With r2SCAN+rVV10, we obtain for Li$_2$TeO$_3$ (lithium tellurite) in P$\bar{1}$ an electron effective mass at 29° from the normal to the ac plane of 0.57 m_0, an electron mass 16° off the [110] direction of 1.4 m_0 and an electron effective mass along a direction 18° from [001] of 2.5 m_0.
Calculations on CrZnCsSe$_3$ in P2$_1$/m with r2SCAN+rVV10 yield a conduction-band effective mass along the [101] axis of 0.43 m_0, an effective mass of electrons along the crystallographic b axis of 1.2 m_0 and an electron mass 5° off the [10$\bar{1}$] direction of 2.2 m_0.
Calculations on C8H6Cl3NO in Pc with r2SCAN+rVV10 yield an electron mass 27° off the [10$\bar{1}$] direction of 3.6 m_0, an effective mass of electrons along the crystallographic b axis of 4.0 m_0 and an electron mass 21° off the [101] direction of 4.8 m_0.
Calculations on orthorhombic perovskite TmLaO$_3$ with r2SCAN meta-GGA yield an electron effective mass along [100] of 2.2 m_0, an effective mass of electrons along the crystallographic b axis of 2.3 m_0 and an electron effective mass along the c axis of 8.9 m_0.
With r2SCAN meta-GGA, we obtain for CrKGeS$_3$ in P2$_1$/m an electron mass 15° off the [101] direction of 0.82 m_0, an effective mass of electrons along the crystallographic b axis of 0.92 m_0 and a conduction-band effective mass along the [10$\bar{1}$] axis of 3.2 m_0.
Calculations on C14H13NOS in P21 with r2SCAN+rVV10 yield an effective mass of electrons along the crystallographic b axis of 3.2 m_0.
Calculations on MoCa$_2$Li$_3$O$_6$ in C2/m with r2SCAN+U yield an effective mass of electrons along the crystallographic b axis of 15 m_0, an electron mass 4° off the [101] direction of 16 m_0 and an electron mass 7° off the [10$\bar{1}$] direction of 47 m_0.
With r2SCAN+U+rVV10, we obtain for CdMnCl4 in R-3m an electron eff. mass (ab plane) of 0.41 m_0 and an electron effective mass along the c axis of 0.64 m_0.
Calculations on AgHgAsS3 in Cc with r2SCAN meta-GGA yield an electron mass 7° off the [10$\bar{1}$] direction of 0.40 m_0, an effective mass of electrons along the crystallographic b axis of 0.60 m_0 and an electron mass 17° off the [101] direction of 1.3 m_0.
With r2SCAN meta-GGA, we obtain for InBi$_2$O$_4$Br in P4/mmm an electron eff. mass (ab plane) of 0.22 m_0 and an electron effective mass along the c axis of 0.46 m_0.
With r2SCAN+U+rVV10, we obtain for WCl5 in C2/m an electron effective mass along the c axis of 3.3 m_0, a conduction-band effective mass along the bc-plane normal of 13 m_0 and an effective mass of electrons along the crystallographic b axis of 14 m_0.
Calculations on RbSm2CuS4 in Cmcm with r2SCAN meta-GGA yield an electron effective mass along [100] of 0.32 m_0, an effective mass of electrons along the crystallographic b axis of 0.94 m_0 and an electron effective mass along the c axis of 2.2 m_0.
With r2SCAN meta-GGA, we obtain for HfZnCu$_2$S$_4$ in I$\bar{4}$2m an electron eff. mass (ab plane) of 0.62 m_0.
With r2SCAN meta-GGA, we obtain for Sm4GaSbS9 in Aea2 an effective mass of electrons along the crystallographic b axis of 1.4 m_0, an electron effective mass along the c axis of 2.6 m_0 and an electron effective mass along [100] of 4.1 m_0.
With r2SCAN meta-GGA, we obtain for CsCO$_2$N$_6$ in P2$_1$/c an electron mass 25° off the [101] direction of 16 m_0 and a conduction-band effective mass along the [10$\bar{1}$] axis of 47 m_0.
Calculations on AgYTe$_2$ in P3m1 with r2SCAN+rVV10 yield an electron eff. mass (ab plane) of 0.56 m_0 and an electron effective mass along the c axis of 1.2 m_0.
Calculations on AlNi$_2$Zr$_2$Sb in I$\bar{4}$2d with r2SCAN meta-GGA yield an electron eff. mass (ab plane) of 0.68 m_0 and an electron effective mass along the c axis of 0.74 m_0.
With r2SCAN+rVV10, we obtain for C16H38I2N4O2 in P-1 an electron mass 3° off the [1$\bar{1}$0] direction of 9.2 m_0.
With r2SCAN+rVV10, we obtain for C12H16N6NiO2S2 in P-1 an electron effective mass at 22° from the a axis of 3.4 m_0 and an electron effective mass m$_e$* (14° off the b-axis) of 5.4 m_0.
Calculations on Li3Tl(NO3)4 in R32 with r2SCAN meta-GGA yield an electron eff. mass (ab plane) of 7.4 m_0 and an electron effective mass along the c axis of 12 m_0.
With r2SCAN meta-GGA, we obtain for MoGdN$_3$ in C2/c an electron mass 22° off the [10$\bar{1}$] direction of 1.3 m_0, an effective mass of electrons along the crystallographic b axis of 2.7 m_0 and an electron mass 10° off the [101] direction of 4.2 m_0.
Calculations on Sn$_4$SrSe$_6$ in P1 with r2SCAN+rVV10 yield an electron effective mass along a direction 19° from the reciprocal axis c* of 0.23 m_0, an electron effective mass m$_e$* (25° off the b-axis) of 0.35 m_0 and an electron effective mass at 8° from the a axis of 2.5 m_0.
Calculations on MnZnSi$_2$O$_6$ in C2/c with r2SCAN+U yield an electron effective mass along a direction 14° from the reciprocal axis c* of 0.41 m_0, an effective mass of electrons along the crystallographic b axis of 0.48 m_0 and an electron effective mass at 14° from the a axis of 0.52 m_0.
Calculations on HgK$_2$CsCl$_5$ in Immm with r2SCAN+rVV10 yield an electron effective mass along [100] of 0.50 m_0, an effective mass of electrons along the crystallographic b axis of 0.82 m_0 and an electron effective mass along the c axis of 1.3 m_0.
With r2SCAN+rVV10, we obtain for CsKNa2Te2 in P4mm an electron eff. mass (ab plane) of 0.27 m_0 and an electron effective mass along the c axis of 0.26 m_0.
Calculations on SnCs$_2$SbH in P2$_1$/m with r2SCAN+rVV10 yield an effective mass of electrons along the crystallographic b axis of 0.10 m_0, an electron effective mass along a direction 2° from [001] of 0.63 m_0 and an effective mass of conduction electrons along a direction inclined 2° to the reciprocal lattice vector a* of 1.4 m_0.
With r2SCAN+rVV10, we obtain for K2MnPo2 in Ibam an electron effective mass along [100] of 0.29 m_0, an electron effective mass along the c axis of 0.31 m_0 and an effective mass of electrons along the crystallographic b axis of 0.31 m_0.
Calculations on LiK$_2$RbH$_4$ in Cmcm with r2SCAN meta-GGA yield an electron effective mass along [100] of 0.59 m_0, an electron effective mass along the c axis of 0.73 m_0 and an effective mass of electrons along the crystallographic b axis of 0.99 m_0.
With r2SCAN+U, we obtain for BaMo$_2$O$_{16}$P$_4$ in P2$_1$/c an effective mass of electrons along the crystallographic b axis of 44 m_0.
Calculations on In$_2$TlK$_3$Br$_6$ in C2/m with r2SCAN+rVV10 yield an electron mass 19° off the [10$\bar{1}$] direction of 0.66 m_0 and an electron effective mass perpendicular to that direction of 0.38 m_0.
Calculations on PrSbO$_4$ in P2$_1$/c with r2SCAN meta-GGA yield an effective mass of electrons along the crystallographic b axis of 0.48 m_0, an electron effective mass along a direction 4° from the reciprocal axis c* of 0.55 m_0 and an electron effective mass at 4° from the a axis of 0.75 m_0.
With r2SCAN+U+rVV10, we obtain for FeUBr6 in C2/m a conduction-band effective mass along the [101] axis of 3.6 m_0.